Simulation summary

Mn1 Na2 O7 P2 (space group #74)
functional: DFT-r2SCAN
largest local spin magnetic moment μ_spin: 4.540 μB